{"formula": "CuGaOs₂LaC", "sg": "P4mm", "xc": "rev-vdW-DF2", "electronic density of states near the Fermi level (within about 0.4 eV) [states/eV per atom]": 0.457}
{"formula": "ZrTiSe4", "sg": "P2/m", "case": "Ce substituting for Ti, 1 in 4", "xc": "rVV10", "remark": "doubtful: the average over energy may be far from the value at the Fermi level itself, and can even change the other way", "electronic density of states near the Fermi level (within about 0.4 eV) [states/eV per atom]": 0.492}
{"formula": "Pd₉WMg₂", "sg": "P4/mmm", "case": "neutral antisite Pd on the W sublattice (PdW), 48-atom cell", "xc": "DFT-HSE06", "electronic density of states near the Fermi level (within about 0.4 eV) [states/eV per atom]": 0.527}
{"formula": "Ru7CuAl6", "sg": "P4/mmm", "case": "Cd substituting for Al (site 1 of 3), 16.7% Cd", "xc": "vdW-DF3-opt1", "electronic density of states near the Fermi level (within about 0.4 eV) [states/eV per atom]": 0.972}
{"formula": "Pt₂SnHfSe₈", "sg": "P1̄", "xc": "r2SCAN+rVV10", "electronic density of states near the Fermi level (within about 0.4 eV) [states/eV per atom]": 0.165}
{"formula": "Ta₂CaBaO₆", "sg": "P4/mmm", "case": "neutral F at an interstitial site (Fᵢ), 30-atom cell", "xc": "vdW-DF3-opt1", "electronic density of states near the Fermi level (within about 0.4 eV) [states/eV per atom]": 0.227}
{"formula": "SnHgPb₂TeSe₃", "sg": "Pm", "xc": "DFT-PBEsol", "electronic density of states near the Fermi level (within about 0.4 eV) [states/eV per atom]": 0.220}
{"formula": "Ga8N3As4Sb", "sg": "P3m1", "case": "Si substituting for As (site 2 of 4), 25% Si", "xc": "DFT-r2SCAN", "electronic density of states near the Fermi level (within about 0.4 eV) [states/eV per atom]": 0.141}
{"formula": "Al₂Pd", "sg": "Fm3̄m", "case": "substitutional Ru on the Al site (RuAl), 1 in 32", "xc": "optB88-vdW", "remark": "doubtful", "electronic density of states near the Fermi level (within about 0.4 eV) [states/eV per atom]": 0.402}
{"formula": "Sn₄Si₄CGe₇", "sg": "Pm", "case": "neutral Ge vacancy defect (VGe) (site 2 of 7), 32-atom cell", "xc": "DFT-PBEsol", "electronic density of states near the Fermi level (within about 0.4 eV) [states/eV per atom]": 0.258}
{"formula": "PtNi₃La₂Si₄", "sg": "P4̄m2", "xc": "DFT (LDA)", "electronic density of states near the Fermi level (within about 0.4 eV) [states/eV per atom]": 0.573}
{"formula": "In₂BSb₃", "sg": "I4̄m2", "case": "substitutional Se on the Sb site (SeSb) (next to 2 B), 1 in 15", "xc": "DFT-r2SCAN", "remark": "doubtful: a missing or small moment may come from starting with too little spin, or none", "electronic density of states near the Fermi level (within about 0.4 eV) [states/eV per atom]": 0.143}